{"formula": "gaseous CoH(CO)3⁻", "case": "doublet, anion of: tricarbonylhydridocobalt", "xc": "ωB97X-D3(BJ)", "Co-H distance [Å]": 1.528, "Co-C distance (center to ligand) [Å]": 1.765, "C-Co-C angle [degrees]": 120, "C-Co-H angle [degrees]": 89}
{"formula": "gaseous CoHCl2⁺", "case": "quartet, rearranged, cation of: dichlorohydridocobalt", "xc": "ωB97X-D3(BJ)", "Co-H distance [Å]": 2.893, "shortest Co-Cl distance [Å]": 2.053}